amorphous In-Zn oxide (In:Zn = 1:1), Zn atom (bonded to 4 O; 3.79 Å from the defect) at an O vacancy holding two H (charge 0; as two H on metals; the missing O was bonded to 4 In; nearest metals In at 2.1 Å, In at 2.2 Å, In at 2.2 Å, In at 2.3 Å and Zn at 3.5 Å)
functional: LAK on r2SCAN geometries
remark: such values missed their lab check; a learned potential made the glass
⁶⁷Zn C_Q: 17.2 MHz

amorphous oxide of In and Zn in the atomic ratio 1:3, Zn atom (bonded to 4 O at 1.94 to 2.02 Å) (the 3rd highest in coupling of 3 such), defect-free, quenched sample 4
functional: HSE06 on r2SCAN geometries
remark: such values missed their lab check; a learned potential made the glass
⁶⁷Zn C_Q: 14.6 MHz

amorphous InGaZnO4 (cooled at 270 K/ps), Zn atom (bonded to 4 O; 3.61 Å from the defect) at interstitial H (charge -1; as H on metal; nearest metals Zn at 1.7 Å, In at 1.9 Å, Ga at 2.9 Å, In at 3.1 Å and Ga at 3.5 Å)
functional: LAK on r2SCAN geometries
remark: such values missed their lab check; a learned potential made the glass; usually not the lowest form at this charge; includes a lasting rearrangement of the glass
⁶⁷Zn C_Q: 43.4 MHz

amorphous InGaZnO_x (In/Ga/Zn molar ratio 1/1/4), Zn atom (bonded to 4 O; 3.71 Å from the defect) at an O vacancy holding one H (charge +1; as H on metal; the missing O was bonded to 4 Zn; nearest metals Zn at 2.1 Å, Zn at 2.3 Å, Zn at 2.4 Å, Zn at 2.6 Å and Zn at 3.3 Å)
functional: DFT (r2SCAN)
remark: such values missed their lab check; a learned potential made the glass; includes a lasting rearrangement of the glass
⁶⁷Zn C_Q: 16.2 MHz
quadrupolar asymmetry: 0.82

amorphous In-Zn oxide (In:Zn = 1:5), Zn atom (bonded to 4 O at 1.92 to 2.06 Å) (the lower in coupling of 2 such), defect-free, quenched sample 1
functional: r2SCAN with semicore states
remark: such values missed their lab check; a learned potential made the glass
⁶⁷Zn C_Q: -20.6 MHz

amorphous InGaZnO_x (In/Ga/Zn molar ratio 5/1/3), Zn atom (bonded to 4 O; 3.95 Å from the defect) at interstitial H (charge -1; as a hydroxyl; nearest metals Zn at 2.5 Å, Zn at 2.6 Å, Zn at 2.6 Å, In at 2.9 Å and In at 2.9 Å)
functional: LAK on r2SCAN geometries
remark: such values missed their lab check; a learned potential made the glass; metals trap two of the electrons, and in HSE06 such forms are almost never as stable as charge +1; includes a lasting rearrangement of the glass
⁶⁷Zn C_Q: 24.1 MHz

amorphous In-Zn oxide (In:Zn = 1:2), Zn atom (bonded to 5 O at 1.99 to 2.20 Å), defect-free, quenched sample 1
functional: r2SCAN with semicore states
remark: such values missed their lab check; a learned potential made the glass
⁶⁷Zn C_Q: 7.4 MHz

amorphous InGaZnO_x (In/Ga/Zn molar ratio 1/1/2), Zn atom (neighbours O at 1.89, 1.91 and 1.98 Å; H at 1.67 Å; nearest metal Zn at 3.06 Å; 1.67 Å from the defect) at interstitial H (charge -1; as H on metal; nearest metals Zn at 1.7 Å, In at 1.9 Å, Zn at 2.7 Å, Ga at 2.9 Å and Zn at 3.4 Å)
functional: LAK on r2SCAN geometries
remark: such values missed their lab check; a learned potential made the glass; usually not the lowest form at this charge; includes a lasting rearrangement of the glass
⁶⁷Zn C_Q: 34.5 MHz
quadrupolar asymmetry: 0.73

amorphous oxide of Ga and Zn in the atomic ratio 1:2, Zn atom (bonded to 4 O; 3.37 Å from the defect) at interstitial H (charge -1; as H on metal; nearest metals Zn at 1.7 Å, Zn at 1.7 Å, Zn at 2.6 Å, Ga at 2.6 Å and Zn at 3.4 Å)
functional: LAK on r2SCAN geometries
remark: such values missed their lab check; a learned potential made the glass; usually not the lowest form at this charge
⁶⁷Zn C_Q: 27.0 MHz

amorphous InGaZnO_x (In/Ga/Zn molar ratio 5/1/6), Zn atom (bonded to 4 O at 1.87 to 2.11 Å), defect-free, quenched sample 3
functional: r2SCAN with semicore states
remark: such values missed their lab check; a learned potential made the glass
⁶⁷Zn C_Q: -20.8 MHz

amorphous InGaZnO_x (In/Ga/Zn molar ratio 4/1/1), Zn atom (bonded to 4 O; 2.71 Å from the defect) at an O vacancy holding two H (charge +2; as one H on metal and a hydroxyl; the missing O was bonded to 3 In and 1 Ga; nearest metals In at 2.2 Å, In at 2.2 Å, In at 2.3 Å, Ga at 2.4 Å and In at 3.1 Å)
functional: DFT (r2SCAN)
remark: such values missed their lab check; a learned potential made the glass
⁶⁷Zn C_Q: 15.6 MHz
quadrupolar asymmetry: 0.65

amorphous InGaZnO_x (In/Ga/Zn molar ratio 2/1/1), Zn atom (bonded to 4 O at 1.87 to 2.30 Å), defect-free, quenched sample 6
functional: r2SCAN with semicore states
remark: such values missed their lab check; a learned potential made the glass; the sign means little, as η is near 1
⁶⁷Zn C_Q: -39.2 MHz

amorphous oxide of Ga and Zn in the atomic ratio 2:1, Zn atom (bonded to 3 O and 1 H; to 4 O without the defect; 1.80 Å from the defect) at interstitial H (charge -1; as H on metal; nearest metals Ga at 1.6 Å, Zn at 1.8 Å, Ga at 2.9 Å, Ga at 3.2 Å and Zn at 3.2 Å)
functional: DFT (r2SCAN)
remark: such values missed their lab check; a learned potential made the glass; usually not the lowest form at this charge; includes a lasting rearrangement of the glass; the sign means little, as η is near 1
⁶⁷Zn C_Q: -24.1 MHz
quadrupolar asymmetry: 0.99

amorphous InGaZnO_x (In/Ga/Zn molar ratio 2/2/1), Zn atom (neighbours O at 1.91, 1.97, 2.00 and 2.07 Å; nearest metal Ga at 3.11 Å; 2.37 Å from the defect) at interstitial H (charge +1; as a hydroxyl; nearest metals Zn at 2.4 Å, Zn at 2.4 Å, In at 2.7 Å, In at 3.4 Å and Ga at 3.5 Å)
functional: HSE06 on r2SCAN geometries
remark: such values missed their lab check; a learned potential made the glass
⁶⁷Zn C_Q: -16.8 MHz
quadrupolar asymmetry: 0.60

amorphous InGaZnO_x (In/Ga/Zn molar ratio 3/1/1), Zn atom (bonded to 4 O; 3.30 Å from the defect) at an O vacancy (charge +2; the missing O was bonded to 2 In, 1 Ga and 1 Zn; nearest metals Zn at 2.1 Å, In at 2.4 Å, Ga at 2.5 Å, In at 2.7 Å and Zn at 3.3 Å)
functional: DFT (r2SCAN)
remark: such values missed their lab check; a learned potential made the glass; includes a lasting rearrangement of the glass
⁶⁷Zn C_Q: 19.7 MHz
quadrupolar asymmetry: 0.72

amorphous InGaZnO_x (In/Ga/Zn molar ratio 1/3/6), Zn atom (bonded to 4 O; 3.75 Å from the defect) at an O vacancy (charge +2; the missing O was bonded to 4 Zn; nearest metals Zn at 2.2 Å, Zn at 2.3 Å, Zn at 2.5 Å, Zn at 2.6 Å and Zn at 2.7 Å)
functional: LAK on r2SCAN geometries
remark: such values missed their lab check; a learned potential made the glass
⁶⁷Zn C_Q: -17.4 MHz

amorphous InGaZnO_x (In/Ga/Zn molar ratio 2/1/3), Zn atom (bonded to 4 O; 3.85 Å from the defect) at an O vacancy (charge +2; the missing O was bonded to 1 In, 1 Ga and 2 Zn; nearest metals Zn at 2.1 Å, Zn at 2.1 Å, In at 2.4 Å, Ga at 2.6 Å and In at 3.0 Å)
functional: DFT (r2SCAN)
remark: such values missed their lab check; a learned potential made the glass
⁶⁷Zn C_Q: 8.8 MHz
quadrupolar asymmetry: 0.57

amorphous InGaZnO_x (In/Ga/Zn molar ratio 1/2/1), Zn atom (bonded to 4 O; to 5 O without the defect; 2.24 Å from the defect) at an O vacancy (charge +2; the missing O was bonded to 2 Ga and 1 Zn; nearest metals Zn at 2.2 Å, Ga at 2.3 Å, Ga at 2.3 Å, Ga at 3.0 Å and Ga at 3.2 Å)
functional: DFT (r2SCAN)
remark: such values missed their lab check; a learned potential made the glass
⁶⁷Zn C_Q: 28.0 MHz
quadrupolar asymmetry: 0.11

amorphous InGaZnO_x (In/Ga/Zn molar ratio 3/1/2), Zn atom (neighbours O at 1.84, 1.93 and 1.96 Å; nearest metal In at 2.84 Å; 2.28 Å from the defect) at an O vacancy (charge +2; the missing O was bonded to 1 In, 1 Ga and 2 Zn; nearest metals Zn at 2.3 Å, In at 2.7 Å, Zn at 2.7 Å, Ga at 2.9 Å and Ga at 3.3 Å)
functional: LAK on r2SCAN geometries
remark: such values missed their lab check; a learned potential made the glass
⁶⁷Zn C_Q: 39.2 MHz
quadrupolar asymmetry: 0.47

amorphous InGaZnO_x (In/Ga/Zn molar ratio 4/2/3), Zn atom (bonded to 3 O; to 4 O without the defect; 2.56 Å from the defect) at an O vacancy holding two H (charge +2; as one H on metal and a hydroxyl; the missing O was bonded to 3 In and 1 Zn; nearest metals In at 2.0 Å, Zn at 2.1 Å, In at 2.3 Å, In at 2.7 Å and Ga at 3.1 Å)
functional: HSE06 on r2SCAN geometries
remark: such values missed their lab check; a learned potential made the glass
⁶⁷Zn C_Q: 52.0 MHz

amorphous Ga-Zn oxide (Ga:Zn = 1:5), Zn atom (bonded to 4 O and 1 H; to 4 O without the defect; 2.16 Å from the defect) at interstitial H (charge -1; as H on metal; nearest metals Zn at 1.7 Å, Zn at 2.0 Å, Zn at 2.2 Å, Zn at 3.0 Å and Ga at 3.2 Å)
functional: HSE06 on r2SCAN geometries
remark: such values missed their lab check; a learned potential made the glass; usually not the lowest form at this charge
⁶⁷Zn C_Q: 17.4 MHz

amorphous InGaZnO_x (In/Ga/Zn molar ratio 10/1/1), Zn atom (bonded to 4 O; 3.24 Å from the defect) at interstitial H (charge -1; as a hydroxyl; nearest metals In at 2.6 Å, Ga at 2.7 Å, In at 2.7 Å, In at 3.1 Å and Zn at 3.2 Å)
functional: HSE06 on r2SCAN geometries
remark: such values missed their lab check; a learned potential made the glass; metals trap two of the electrons, and in HSE06 such forms are almost never as stable as charge +1; includes a lasting rearrangement of the glass
⁶⁷Zn C_Q: 19.1 MHz

amorphous In-Ga-Zn oxide (In:Ga:Zn = 1:3:2), Zn atom (bonded to 4 O; 2.67 Å from the defect) at interstitial H (charge +1; as a hydroxyl; nearest metals Zn at 2.4 Å, In at 2.4 Å, Zn at 2.5 Å, Zn at 2.7 Å and Zn at 2.7 Å)
functional: LAK on r2SCAN geometries
remark: such values missed their lab check; a learned potential made the glass
⁶⁷Zn C_Q: -20.6 MHz

amorphous Ga-Zn oxide (Ga:Zn = 5:1), Zn atom (bonded to 4 O at 1.89 to 2.24 Å), defect-free, quenched sample 1
functional: LAK on r2SCAN geometries
remark: such values missed their lab check; a learned potential made the glass
⁶⁷Zn C_Q: 36.9 MHz